Computed values

Q: What does GGA-PBEsol give for a substitutional strontium impurity at the barium site (Sr_{Ba}) in BaAu5 (P6/mmm, hexagonal) (on 1 of 6 sublattice sites)?
A: The energy of substitution is 0.0 eV.

Task: estimate the r²SCAN+D3(BJ) result for a substitutional fluorine impurity at the carbon site (F_{C}) (site 3 of 4) in Zr2Ta5C7 (C2/m, monoclinic) (on 1 of 21 sublattice sites) (remark: doubtful: it includes the strain energy of another functional's geometry).
Answer: energy of substitution -2.4 eV

Task: estimate the GGA-PBEsol result for a substitutional carbon impurity at the nitrogen site (C_{N}) (next to 2 In, 2 Sc and 2 Y) in YSc2InN4 (Pmmm, orthorhombic) (on 1 of 16 sublattice sites).
Answer: energy of substitution 3.8 eV

Q: What does MACE-MPA-0 (machine-learned potential) give for a substitutional oxygen impurity at the nitrogen site (O_{N}) (site 2 of 4) in HfZr5N6 (P2/m, monoclinic) (on 1 of 12 sublattice sites)?
A: The energy of substitution is -1.4 eV.

Q: What does PET-OMAD-S+D3(BJ) (machine-learned potential) give for a substitutional aluminum impurity at the magnesium site (Al_{Mg}) (site 3 of 3) in Mg5ZnO6 (C2/m, monoclinic) (on 1 of 10 sublattice sites)?
A: The energy of substitution is 1.8 eV.

Q: What does PET-OMAD-S (machine-learned potential) give for a substitutional phosphorus impurity at the germanium site (P_{Ge}) (site 2 of 5) in Sn2Si3Ge5 (Cm, monoclinic) (on 1 of 15 sublattice sites)?
A: The energy of substitution is 0.4 eV.

Q: What does PBEsol+D3(BJ) give for a substitutional arsenic impurity at the phosphorus site (As_{P}) in Zn2PBr (R3m, rhombohedral) (ε_biaxial = +1%, strain plane (0001) in the ordered-cell basis, doping level 1/7) (remark: doubtful: it includes the strain energy of another functional's geometry)?
A: The energy of substitution is 0.1 eV.

Q: What does r²SCAN+SOC give for a substitutional sulfur impurity at the phosphorus site (S_{P}) in Al4N3P (P3m1, trigonal) (on 1 of 4 sublattice sites)?
A: The energy of substitution is -0.5 eV.

Task: estimate the AM05 result for a substitutional nitrogen impurity at the oxygen site (N_{O}) in rocksalt zinc monoxide (Fm-3m, cubic) (on 1 of 16 sublattice sites) (remark: doubtful: it includes the strain energy of another functional's geometry).
Answer: energy of substitution 4.2 eV

Task: estimate the rev-vdW-DF2 result for a substitutional antimony impurity at the niobium site (Sb_{Nb}) in NbWTe4 (P-6m2, hexagonal) (on 1 of 4 sublattice sites).
Answer: energy of substitution 2.5 eV

Task: estimate the r²SCAN result for a substitutional gallium impurity at the tin site (Ga_{Sn}) in SnSi5C6 (P3m1, trigonal) (on 1 of 4 sublattice sites) (remark: doubtful: it includes the strain energy of another functional's geometry).
Answer: energy of substitution -1.5 eV

Task: estimate the GGA-PBE result for a substitutional tellurium impurity at the bromine site (Te_{Br}) in Cs2SnBr2I4 (I4/mmm, tetragonal) (on 1 of 8 sublattice sites).
Answer: energy of substitution 2.2 eV